First-principles data

According to HSE03, Mg5Bi (space group R32) has a DOS within ~0.2 eV of E<sub>F</sub> of 0.441 states/eV per atom. At the LDA (VWN) level, Ag<sub>5</sub>Cu (space group No. 164) shows a DOS within ~0.2 eV of E<sub>F</sub> of 0.275 states/eV per atom. According to r2SCAN+SOC, the (110) surface of Mg2LaPd (space group Cmcm) (11.9 Å film) has a DOS within ~0.2 eV of E<sub>F</sub> of 0.727 states/eV per atom. According to DFT-HSE06, a (101)-oriented surface of CuAl<sub>2</sub>Se<sub>4</sub> (space group No. 121) (4.8 Å film) has a DOS within ~0.2 eV of E<sub>F</sub> of 0.779 states/eV per atom. At the DFT-HSE06 level, a (110)-cut slab of CaSc<sub>4</sub>Pd<sub>5</sub> (about 9 Å thick (on the ordered crystal's own axes), with Sr for the outermost Ca) shows a DOS within ~0.2 eV of E<sub>F</sub> of 0.486 states/eV per atom. At the DFT-HSE06 level, a (110)-oriented surface of La<sub>4</sub>YSe<sub>5</sub> (space group No. 139) (6.0 Å film) shows a DOS within ~0.2 eV of E<sub>F</sub> of 0.316 states/eV per atom. According to DFT-HSE06, a (010)-cut slab of YPtAg (about 14 Å thick (on the ordered crystal's own axes)) has a DOS within ~0.2 eV of E<sub>F</sub> of 0.391 states/eV per atom. According to DFT-PBEsol, a (110) film of MoRu2Al (about 8 Å thick, with Co for the outermost Ru) has a DOS within ~0.2 eV of E<sub>F</sub> of 0.822 states/eV per atom, a spin polarization near the Fermi level of -20.94 % and a highest spin moment of any atom of 0.637 Bohr magnetons. According to DFT-PBEsol, a (001)-oriented surface of Ti<sub>2</sub>ZnO (space group No. 63) (4.1 Å film) has a DOS within ~0.2 eV of E<sub>F</sub> of 0.937 states/eV per atom. At the DFT (LDA) level, a (110)-oriented surface of RhInBi (space group No. 216) (11.4 Å film) (remark: doubtful) shows a DOS within ~0.2 eV of E<sub>F</sub> of 0.521 states/eV per atom. According to DFT-r2SCAN, SrPt<sub>2</sub>In<sub>2</sub> (space group No. 11) has a DOS within ~0.2 eV of E<sub>F</sub> of 0.459 states/eV per atom. According to DFT-r2SCAN, a (110)-cut slab of La<sub>5</sub>AgZn<sub>4</sub> (about 8 Å thick) has a DOS within ~0.2 eV of E<sub>F</sub> of 0.863 states/eV per atom. At the DFT (LDA) level, Zr<sub>2</sub>VN<sub>2</sub> (space group No. 12) shows a DOS within ~0.2 eV of E<sub>F</sub> of 0.420 states/eV per atom. According to DFT-HSE06, the (11-20) surface of Ti3NbC2N2 (space group R3m) (7.6 Å film) has a DOS within ~0.2 eV of E<sub>F</sub> of 0.284 states/eV per atom. According to WC, a (11-20)-oriented surface of ordered Hf<sub>0.5</sub>Zr<sub>0.5</sub>B<sub>2</sub> (space group No. 191) (9.4 Å film) has a DOS within ~0.2 eV of E<sub>F</sub> of 0.452 states/eV per atom. At the N12 level, PtAg (space group No. 164) shows a DOS within ~0.2 eV of E<sub>F</sub> of 0.662 states/eV per atom and an average Fermi velocity of 5.447 10⁵ m/s.